Calculated properties

HfTa2Te6 (space group No. 12), freestanding sheet, 2L by r2SCAN+D3(BJ) → mean nearest-neighbor separation 2.797 Å, vertical height h between the lowest and highest atoms 10.54 Å, average layer-to-layer distance 6.820 Å
MgCdZnS3 (space group No. 5), mercury atom occupying a cadmium lattice site, substitution level 1/5 by r2SCAN-L → calculated max. energy gap near E_F 2.062 eV, calculated energy gap between occupied and unoccupied states 2.062 eV
In3Al2SbAs4 (space group No. 8) by MACE-MPA-0+D3(BJ) (machine-learned potential) → formation energy -0.21 eV atom⁻¹
Hf2CoNi3Si4 (space group No. 115), bismuth atom occupying a silicon lattice site (next to 2 Co, 2 Ni and 1 Si), doped with 12.5% bismuth by DFT-r2SCAN → near-Fermi-level density of states (DOS, window half-width ≈ 0.4 eV) 0.449 states/eV per atom, near-E_F spin polarization -0.23 %, total magnetization of the cell 2.118 Bohr magnetons, largest single-site spin moment (m_max) 0.953 Bohr magnetons